Computed values

Zr2CO (C2/c, monoclinic)
functional: r²SCAN
CIE 1976 lightness: 85
CIELAB a*: -3
b* value: 22
chroma C*: 22

C20H14BN (P2_1, monoclinic)
functional: r²SCAN+rVV10
me*: 9.50 m_0

Hg3CdH4 (Immm)
functional: r²SCAN+rVV10
computed band-gap energy (incl. SOC): 0.00 eV

ScNb2Al4 (I4/mmm, tetragonal)
functional: r²SCAN
electric field gradient Vzz at Sc: 1.60 ×10²¹ V/m²
electric field gradient asymmetry η at the scandium nucleus: 0.00
magnitude of CQ(Sc): 8.50 MHz
highest ν_NQR(Sc): 1.82 MHz
electric field gradient Vzz at Nb: -8.46 ×10²¹ V/m²
electric field gradient asymmetry η at the niobium nucleus: 0.00